formula & space group & case & theory & result \\
\hline
trigonal Y$_3$PBi$_2$ & P$\bar{3}$m1 & neutral $\mathrm{P_{Bi}}$ defect, 24-atom host supercell, chemical potentials taken from the elemental phases & GGA-PBEsol & energy of formation -1.02 eV \\
tetragonal CaMgLa$_2$ & P4/mmm & (110) surface, 11.3 Å thick film & GGA-PBEsol & DOS within ~0.2 eV of E$_F$ 1.326 states/eV per atom \\
Zr2Se3Te & - & sheet & r²SCAN & calculated largest eigenvalue gap in the neighborhood of the Fermi level 0.562 eV; calculated energy separation between the highest filled and lowest empty states 0.562 eV \\
orthorhombic Pt$_5$AgZn$_6$ & Cmmm & - & BEEF-vdW & DOS within ~0.4 eV of E$_F$ 0.227 states/eV per atom \\
YScSb$_2$ & - & (001) film, thickness ≈ 8 Å, indexed as {110} in the underlying cubic cell & rMS-RPBEl & DOS within ~0.2 eV of E$_F$ 0.244 states/eV per atom \\
Ru2CuAl3 & - & (010) film, about 12 Å thick ({110} on the underlying cubic axes), with Ir for the outermost Ru & r²SCAN & DOS within ~0.2 eV of E$_F$ 0.337 states/eV per atom \\
tetragonal CaPt$_4$Ge$_2$ & P4$_2$/mnm & neutral $\mathrm{H_{i}}$ defect, cell size N$_{atoms}$ = 28 & r²SCAN+SOC & DOS within ~0.4 eV of E$_F$ 0.385 states/eV per atom \\
CsBiSTe & R3m & (11-20) surface, 8.7 Å film & r²SCAN+D4 & ionization energy 4.20 eV \\